CoNiAl6 [P-6m2, #187], Pt incorporated on the Ni sublattice (PtNi), substitution level 1/4 by DFT-PBEsol → near-Fermi-level density of states (DOS, window half-width ≈ 0.4 eV) 0.347 states/eV per atom
T′-La2CuO4 [I4/mmm] by optPBE-vdW → near-Fermi-level density of states (DOS, window half-width ≈ 0.4 eV) 0.244 states/eV per atom
MgYCu2 [Fm-3m, #225] by hybrid DFT (HSE06) → near-Fermi-level density of states (DOS, window half-width ≈ 0.4 eV) 0.595 states/eV per atom
RhCo2Ni9 [P4/mmm, #123], neutral Ni-site vacancy (VNi) (site 2 of 4), calculated in a cell of 48 atoms by DFT-PBEsol → near-Fermi-level density of states (DOS, window half-width ≈ 0.4 eV) 1.443 states/eV per atom, degree of spin polarisation around E_F -59.35 %, net spin magnetic moment per cell 40.01 μ_B, highest spin moment of any atom 1.843 μ_B
Sc2MnPt9 [P4/mmm, #123], neutral Pt-site vacancy (VPt) (site 4 of 4), calculated in a cell of 24 atoms by DFT-PBEsol → near-Fermi-level density of states (DOS, window half-width ≈ 0.4 eV) 0.675 states/eV per atom, degree of spin polarisation around E_F 14.72 %, net spin magnetic moment per cell 7.739 μ_B, highest spin moment of any atom 3.824 μ_B
MgAl23N16As8 [P3m1, #156] by DFT (LDA) → near-Fermi-level density of states (DOS, window half-width ≈ 0.4 eV) 0.092 states/eV per atom
Ta3Ru [Pm-3n] by HISS → near-Fermi-level density of states (DOS, window half-width ≈ 0.4 eV) 0.444 states/eV per atom
RuCoNi2Si8 [Fmmm, #69], Zn incorporated on the Ni sublattice (ZnNi), substitution level 1/4 by r2SCAN+SOC → near-Fermi-level density of states (DOS, window half-width ≈ 0.4 eV) 0.225 states/eV per atom
AlB2-type molybdenum diboride, Cl incorporated on the B sublattice (ClB), substitution level 1/16 by TPSS → near-Fermi-level density of states (DOS, window half-width ≈ 0.4 eV) 0.405 states/eV per atom
Nb2Mo2AlC3 [P63/mmc, #194] by DFT-PBEsol → near-Fermi-level density of states (DOS, window half-width ≈ 0.4 eV) 0.466 states/eV per atom, Hill shear modulus 132.9 GPa, Young's modulus E in the Hill approximation 336.3 GPa, elastic modulus C11 448.1 GPa, elastic modulus C12 145.7 GPa, elastic modulus C13 146.9 GPa
Sc2Zr2Se3S3 [Pm] by HISS → near-Fermi-level density of states (DOS, window half-width ≈ 0.4 eV) 0.203 states/eV per atom, E_mix (ref. ScZrSe3 and ScZrS3, both P-6c2) 3.763 meV/atom
Nb4N5 [I4/m, #87] by vdW-DF → near-Fermi-level density of states (DOS, window half-width ≈ 0.4 eV) 0.248 states/eV per atom
CaZn2 [P63/mmc], Al substituting for Zn (6-fold site), 1 in 24 by DFT-PBEsol → near-Fermi-level density of states (DOS, window half-width ≈ 0.4 eV) 0.448 states/eV per atom
NiTeO [P4/nmm], N substituting for O, 12.5% N by vdW-DF3-opt2 → near-Fermi-level density of states (DOS, window half-width ≈ 0.4 eV) 0.696 states/eV per atom
VW4CN4 [P3m1], neutral W-on-V antisite, 40-atom cell by DFT (r2SCAN) (remark: doubtful: the cells may differ in a second way, such as a distortion that only some of them made, so their differences needn't come from the stated change) → near-Fermi-level density of states (DOS, window half-width ≈ 0.4 eV) 0.385 states/eV per atom
Ti3Mo3Ru7 [R3m, #160], Hf incorporated on the Mo sublattice (HfMo) (next to 4 Mo and 12 Ru), substitution level 1/12 by DFT (LDA) → near-Fermi-level density of states (DOS, window half-width ≈ 0.4 eV) 1.183 states/eV per atom